## Li2FeRh2C2 [Pbam]
PBE results
calculated Eg sampled on the k-grid (possibly larger than the full-zone gap, set to 0 when less than 0.1 eV): 0.00 eV

## EuAgSi2 [I41/amd]
PBE+U results
calculated Eg sampled on the k-grid (possibly larger than the full-zone gap, set to 0 when less than 0.1 eV): 0.00 eV

## Cs2Cr2P2O7 [Imm2]
PBE+U results
calculated Eg sampled on the k-grid (possibly larger than the full-zone gap, set to 0 when less than 0.1 eV): 1.07 eV

## Eu12Pd6Ge [Im-3]
PBE+U results
calculated Eg sampled on the k-grid (possibly larger than the full-zone gap, set to 0 when less than 0.1 eV): 0.00 eV

## Tm3Mn2C6 [P63/m]
PBE results
remark: 4f levels left out
calculated Eg sampled on the k-grid (possibly larger than the full-zone gap, set to 0 when less than 0.1 eV): 0.00 eV

## Ba2V3O9 [P21]
r²SCAN results
calculated Eg sampled on the k-grid (possibly larger than the full-zone gap, set to 0 when less than 0.1 eV): 0.46 eV

## Lu2MnNiO6 [P21/c]
r²SCAN results
calculated Eg sampled on the k-grid (possibly larger than the full-zone gap, set to 0 when less than 0.1 eV): 1.84 eV

## MnZn2Ta2O8 [C2/c]
r²SCAN results
calculated Eg sampled on the k-grid (possibly larger than the full-zone gap, set to 0 when less than 0.1 eV): 2.77 eV